Q: What does HSE06 hybrid DFT give for SrTlO6Cl (P312)?
A: The atomic volume is 13.6 Å³ per atom.